Calculated properties

1. WPt6Ag (P4/mmm): r2SCAN meta-GGA elastic stiffness C11 342 GPa, elastic stiffness C12 199 GPa, elastic stiffness C13 212 GPa, elastic stiffness C33 328 GPa, elastic stiffness C44 111 GPa, elastic stiffness C66 97.9 GPa
2. Fe2 Ra1 S3 (Amm2): HSE06 hybrid DFT theoretical bandgap 2.16 eV
3. As2 Ba3 Pd2 (Immm): r²SCAN+rVV10 (remark: metallic, and in good metals electrons carry most of the heat) B/G 2.39, speed of longitudinal sound waves 3.38 km s⁻¹, shear sound velocity 1.75 km s⁻¹, mean sound velocity vm 1.96 km s⁻¹, TD 190 K, minimum lattice thermal conductivity κ_min 0.41 W m-1 K-1
4. B1 C1 Hf2 (Cmcm): r2SCAN meta-GGA real dielectric function ε1(633 nm) 9.1, imaginary part of the dielectric function at 633 nm 16
5. Ca2CmSbO6 (Pc): r2SCAN meta-GGA theoretical bandgap 3.79 eV
6. S2 Sn1 Zr1 (P63/mmc): r2SCAN meta-GGA DOS at EF with SOC 0.34 per eV per atom
7. Ba1 S8 Ta4 (P-1): r²SCAN+rVV10 minimum Ta–S interatomic distance 2.45 Å, minimum Ba–S interatomic distance 2.94 Å
8. C12H6F4 (P-1): r²SCAN+rVV10 electron mass 14° off the a-axis 0.87 m0, electron effective mass at 3° from the b axis 3.1 m0
9. CeCmV2O8 (I-4m2): r²SCAN+U μ_Ce 0.93 μ_B, site-projected magnetic moment of curium 6.47 μ_B
10. Ca2Pd3AuAl4 (P-4m2): r2SCAN meta-GGA Ca 3d PDOS at EF (states/eV/Ca atom) 0.46, Pd 4d PDOS at EF (states/eV/Pd atom) 0.20, Au 5d PDOS at EF (states/eV/Au atom) 0.11, Al 3p PDOS at EF (states/eV/Al atom) 0.58
11. Bi2V3(PO4)6 (P1): r²SCAN+U pressure coefficient of the band gap dE_g/dP -71.5 meV/GPa, theoretical band-gap deformation potential dE_g/d ln V 4.84 eV, theoretical direct band gap deformation potential ∂Eg,dir/∂ln V 4.85 eV, slope of ln(magnetic moment) vs. ln(volume) 0.15, bulk modulus B 67.7 GPa
12. As4 Ca2 Ir3 Pd1 (P-4m2): r2SCAN meta-GGA electronic DOS at the Fermi energy 0.38 per eV per atom